Simulation summary

Formula & Symmetry & System & Method & Remark & Fermi contact hyperfine coupling a_iso of ¹⁷O [MHz] & Anisotropic ¹⁷O hyperfine coupling constant b (A∥ = a + 2b) [MHz] & Oxygen-17 quadrupole coupling constant (QCC) [MHz] & η_EFG & Spin density integrated over the atom's Voronoi cell [electrons] & Atomic s spin population ρs (PAW sphere) [electrons] \\
\hline
ZrHfO₄ & Pc, monoclinic & lanthanum-hydrogen pair (La_Zr–Hᵢ), polar orthorhombic phase, Hf and Zr in alternate (001) planes, charge +1, spin 1/2, about C1 symmetry, nucleus: O with 1 O at 2.07 Å, 2 Hf at 2.19 to 2.34 Å and 2 Zr at 2.22 to 2.26 Å, 2.07 Å from the atom with the most spin & DFT-HSE06 & a lower, rearranged state exists & -74.1 & -66.2 & -6.50 & 0.21 & 0.405 & 0.012 \\